Simulation summary

When CuAu3S2 (space group No. 12) is calculated with r2SCAN, the volume per atom is 22.2 Å3/atom.

We ran r2SCAN on MgBe2Sb2 (space group No. 164) and found that its volume per atom is 20.3 Å3/atom.

We ran r2SCAN on sodium tricyanomethanide (NaC4N3) (space group No. 59) and found that its volume per atom is 16.8 Å3/atom.

When sodium perrhenate (NaReO4) (space group No. 141) is calculated with r2SCAN+rVV10, the volume per atom is 14.9 Å3/atom.